Calculated properties

With PBE, we obtain for GaAlNAs (Pmm2) (strained +3.6% in shear between [001] and [100]) an electronic DOS in a window of about ±0.2 eV centered on the Fermi energy of 0.165 states/eV per atom, an avg. Fermi velocity v_F of 4.736 10⁵ m/s, a strain-induced change in total energy of 4.701 meV atom⁻¹ and a shear stress of 2.526 GPa.

Calculations on GeSi3C3Sn (Pm) with MS2 yield an electronic DOS in a window of about ±0.2 eV centered on the Fermi energy of 0.178 states/eV per atom.

Calculations on Eu2ZnSe3 (I4/mmm) with PBE (remark: doubtful) yield an electronic DOS in a window of about ±0.2 eV centered on the Fermi energy of 1.185 states/eV per atom and a spin polarisation near the Fermi level of 90.57 %.

Calculations on TiPtSiGe (Pmn21) (+2% uniaxial strain along [100]) with PBE (remark: doubtful: the average over energy may be far from the value at the Fermi level itself, and can even change the other way) yield an electronic DOS in a window of about ±0.2 eV centered on the Fermi energy of 0.404 states/eV per atom.

With PBE, we obtain for molybdenum an electronic DOS in a window of about ±0.2 eV centered on the Fermi energy of 0.635 states/eV per atom, an avg. Fermi velocity v_F of 7.807 10⁵ m/s, a Voigt–Reuss–Hill shear modulus of 120.2 GPa, a Hill-averaged Young's modulus of 312.5 GPa, a second-order elastic constant C11 of 462.9 GPa and a second-order elastic constant C12 of 158.4 GPa. In experiments on it, the shear modulus is 117 GPa (297 K), the Young's modulus is 329 GPa (wire), the C11 is 460 GPa (bcc) and the C12 is 176 GPa (bcc).

With PBE, we obtain for VSSe (P-6m2) ((0001) in-plane biaxial strain of +2%, no out-of-plane cell relaxation) an electronic DOS in a window of about ±0.2 eV centered on the Fermi energy of 0.474 states/eV per atom, a spin polarisation near the Fermi level of -37.35 % and a largest on-site spin moment of 0.734 μB.

With vdW-DF, we obtain for W3Ta3PtAg (Pmmm) (biaxial ε_∥ = -0.75%, (001) plane) an electronic DOS in a window of about ±0.2 eV centered on the Fermi energy of 0.830 states/eV per atom.

With LDA, we obtain for PdNiZn2 (P4/mmm) an electronic DOS in a window of about ±0.2 eV centered on the Fermi energy of 0.424 states/eV per atom and an avg. Fermi velocity v_F of 5.734 10⁵ m/s.

With r²SCAN, we obtain for ZrSi2-type hafnium digermanide (biaxial ε_∥ = +1%, (001) plane) an electronic DOS in a window of about ±0.2 eV centered on the Fermi energy of 0.271 states/eV per atom, a strain-induced change in total energy of 2.438 meV atom⁻¹ and a mean biaxial stress (tension positive) of 2.237 GPa.

Calculations on FeNiB2 (Pmn21) (+1.5% uniaxial strain along [100]) with r²SCAN (remark: doubtful) yield an electronic DOS in a window of about ±0.2 eV centered on the Fermi energy of 0.247 states/eV per atom.

Calculations on NbMoN2 (P3m1) with PBEsol yield an electronic DOS in a window of about ±0.2 eV centered on the Fermi energy of 0.596 states/eV per atom and an avg. Fermi velocity v_F of 3.183 10⁵ m/s.

With PBE, we obtain for Cr3Ru3P2 (Pm) (on the lattice of Mo3Ru3P2) (remark: doubtful) an electronic DOS in a window of about ±0.2 eV centered on the Fermi energy of 0.975 states/eV per atom, a spin polarisation near the Fermi level of 0.92 % and a largest on-site spin moment of 2.209 μB.

With PBE+D3(BJ), we obtain for Ag3Cu3Sn2 (Pm) (ε_[001] = +1%, uniaxial) an electronic DOS in a window of about ±0.2 eV centered on the Fermi energy of 0.259 states/eV per atom.

With LDA, we obtain for D022 titanium trialuminide (I4/mmm) an electronic DOS in a window of about ±0.2 eV centered on the Fermi energy of 0.413 states/eV per atom, an avg. Fermi velocity v_F of 4.769 10⁵ m/s and a total energy with respect to the C2/m structure of -266.3 meV atom⁻¹.

With LDA, we obtain for Au (Fm-3m) an electronic DOS in a window of about ±0.2 eV centered on the Fermi energy of 0.272 states/eV per atom, an avg. Fermi velocity v_F of 13.86 10⁵ m/s, a Voigt–Reuss–Hill shear modulus of 40.01 GPa, a Hill-averaged Young's modulus of 112.8 GPa, a second-order elastic constant C11 of 236.0 GPa and a second-order elastic constant C12 of 196.5 GPa. In experiments on it, the shear modulus is 27 GPa (fcc), the Young's modulus is 74.5 GPa (polycrystal, cast), the C11 is 186 GPa (single crystal, 298 K, adiabatic) and the C12 is 157 GPa (fcc, single crystal, 298 K).

With PBEsol, we obtain for W2GeSi3 (Amm2) ((001) in-plane biaxial strain of -2.25%, no out-of-plane cell relaxation) (remark: doubtful) an electronic DOS in a window of about ±0.2 eV centered on the Fermi energy of 0.118 states/eV per atom.

With PBE, we obtain for Fe2Co2PtNi3 (Pmm2) (-2.4% axial strain along [100] at fixed cross-section) an electronic DOS in a window of about ±0.2 eV centered on the Fermi energy of 0.742 states/eV per atom, a spin polarisation near the Fermi level of -56.68 %, a largest on-site spin moment of 2.938 μB, a strain-induced change in total energy of 6.196 meV atom⁻¹ and an applied uniaxial stress (σ > 0 for tension) of -6.959 GPa.

Calculations on Mn3PtRu2Sb3 (P3m1) with r²SCAN yield an electronic DOS in a window of about ±0.2 eV centered on the Fermi energy of 0.611 states/eV per atom, a spin polarisation near the Fermi level of -12.42 % and a largest on-site spin moment of 3.871 μB.

Calculations on Ni4GeSi3 (R3) with PBEsol yield an electronic DOS in a window of about ±0.2 eV centered on the Fermi energy of 0.334 states/eV per atom.

Calculations on Sn2CS2 (I4/mmm) with optB88-vdW yield an electronic DOS in a window of about ±0.2 eV centered on the Fermi energy of 0.275 states/eV per atom.

With PBE, we obtain for MnZn3 (Pm-3m) (in the MnNi3 lattice) an electronic DOS in a window of about ±0.2 eV centered on the Fermi energy of 0.406 states/eV per atom, an avg. Fermi velocity v_F of 4.132 10⁵ m/s, a spin polarisation near the Fermi level of 9.20 % and a largest on-site spin moment of 1.720 μB. Measurements on unstrained MnZn3 (α) find an ordered moment of 2.5 μB (for Mn, neutron diffraction).

Calculations on TiHfCN (P4/mmm) ((100) in-plane biaxial strain of -2.4%, no out-of-plane cell relaxation) with WC yield an electronic DOS in a window of about ±0.2 eV centered on the Fermi energy of 0.293 states/eV per atom and an avg. Fermi velocity v_F of 6.697 10⁵ m/s.

With PBE, we obtain for AuAl2 (Fm-3m) (on the lattice of AuIn2) an electronic DOS in a window of about ±0.2 eV centered on the Fermi energy of 0.428 states/eV per atom and an avg. Fermi velocity v_F of 9.281 10⁵ m/s.

Calculations on Zn3GeO4 (Cm) (in the Sn3GeO4 lattice) with LDA (remark: doubtful: a control may not isolate what it is meant to, or may not be quite as described) yield an electronic DOS in a window of about ±0.2 eV centered on the Fermi energy of 0.131 states/eV per atom.

Calculations on Mn5Pt2Pd3 (P2/m) with PBEsol yield an electronic DOS in a window of about ±0.2 eV centered on the Fermi energy of 0.432 states/eV per atom, a spin polarisation near the Fermi level of -35.19 % and a largest on-site spin moment of 3.806 μB.

Calculations on chromium nitride (P-6m2) (strained +1.12% in shear between [1-100] and [11-20]) with LDA yield an electronic DOS in a window of about ±0.2 eV centered on the Fermi energy of 0.636 states/eV per atom, an avg. Fermi velocity v_F of 3.605 10⁵ m/s, a strain-induced change in total energy of 0.871 meV atom⁻¹ and a shear stress of 3.240 GPa.

Calculations on MoSn2Te6 (C2/m) with rev-vdW-DF2 yield an electronic DOS in a window of about ±0.2 eV centered on the Fermi energy of 0.626 states/eV per atom.

With LDA, we obtain for La2TiVO6 (Fm-3m) an electronic DOS in a window of about ±0.2 eV centered on the Fermi energy of 0.454 states/eV per atom, a spin polarisation near the Fermi level of 19.51 % and a largest on-site spin moment of 0.668 μB.

Calculations on HgZn2Sn (F-43m) (at 1 GPa) with PBE+D3(BJ) yield an electronic DOS in a window of about ±0.2 eV centered on the Fermi energy of 0.374 states/eV per atom and an avg. Fermi velocity v_F of 11.47 10⁵ m/s.

With LDA, we obtain for C15 ZrNi2 (pressurized to 1.5 GPa) an electronic DOS in a window of about ±0.2 eV centered on the Fermi energy of 1.040 states/eV per atom.

Calculations on TiMoSe4 (P-3m1) with PBE yield an electronic DOS in a window of about ±0.2 eV centered on the Fermi energy of 0.373 states/eV per atom.

Calculations on Au3Si (Fm-3m) with TPSS yield an electronic DOS in a window of about ±0.2 eV centered on the Fermi energy of 0.182 states/eV per atom and an avg. Fermi velocity v_F of 11.62 10⁵ m/s.